Simulation summary

According to r2SCAN, cubic RbAgHgF₆ in F4̄3m, cubic (remark: the magnetic order is undecided) has a net magnetization of 0.0 Bohr magnetons per atom.

At the r2SCAN+U level, monoclinic Be₁₀Mn₃O₁₆ in P2/m, monoclinic shows a net magnetization of 0.0 Bohr magnetons per atom.

At the r2SCAN+U level, Cs2Fe4O9 in P-3m1 shows a net magnetization of 0.0 Bohr magnetons per atom.

According to r2SCAN, orthorhombic SrCaTiO₄ in Ama2, orthorhombic has a net magnetization of 0.0 Bohr magnetons per atom.

According to HSEsol, orthorhombic RbNaCdTe₂ in Cccm, orthorhombic has a net magnetization of 0.0 Bohr magnetons per atom.

At the PBE level, orthorhombic H₃PO₂ in P2₁2₁2, orthorhombic shows a net magnetization of 0.0 Bohr magnetons per atom.

According to PBE, cubic TiTa in Pm3̄m, cubic has a net magnetization of 0.0 Bohr magnetons per atom.

According to PBE, trigonal CuScP₂Se₆ in P31c, trigonal has a net magnetization of 0.0 Bohr magnetons per atom.

According to r2SCAN, orthorhombic Li₃Mn₂P₂F in Imm2, orthorhombic has a net magnetization of 0.0 Bohr magnetons per atom.

According to r2SCAN+rVV10, tetragonal VTcI₆ in P4₂/m, tetragonal has a net magnetization of 0.0 Bohr magnetons per atom.

At the PBE level, orthorhombic La₄Rh₃Te₄ in Imm2, orthorhombic shows a net magnetization of 0.0 Bohr magnetons per atom.

According to r2SCAN, TcN in R3m has a net magnetization of 0.0 Bohr magnetons per atom.

According to PBE, hexagonal ThIrAs in P6₃mc, hexagonal has a net magnetization of 0.0 Bohr magnetons per atom.

According to r2SCANh, tetragonal Th₂SbON in I4̄m2, tetragonal has a net magnetization of 0.0 Bohr magnetons per atom.

According to r2SCAN+U, Ag2FeO3 in C2/m has a net magnetization of 0.0 Bohr magnetons per atom.

At the r2SCAN level, tetragonal Li₂EuGeO₄ in I4̄2m, tetragonal shows a net magnetization of 0.9 Bohr magnetons per atom.

According to HSE06, Li7N2F in C2 has a net magnetization of 0.0 Bohr magnetons per atom.

At the rev-vdW-DF2 level, cubic CsGaBr₃ in Fm3̄m, cubic shows a net magnetization of 0.0 Bohr magnetons per atom.

According to r2SCAN, CaNi5GaSi2 in Cmcm has a net magnetization of 0.0 Bohr magnetons per atom.

At the PBE level, hexagonal ordered W₀.₇₅Mo₀.₂₅C in P6̄m2, hexagonal shows a net magnetization of 0.0 Bohr magnetons per atom.

According to r2SCAN, Sc3OsC4 in Immm has a net magnetization of 0.0 Bohr magnetons per atom.

According to PBE, orthorhombic Fe₂(PO₄)F₃ in Ima2, orthorhombic has a net magnetization of 0.0 Bohr magnetons per atom.

At the HSE06 level, rhombohedral barium hexafluorosilicate in R3̄m, rhombohedral shows a net magnetization of 0.0 Bohr magnetons per atom.

At the r2SCAN level, cubic RbBaBiHfO₆ in F4̄3m, cubic shows a net magnetization of 0.0 Bohr magnetons per atom.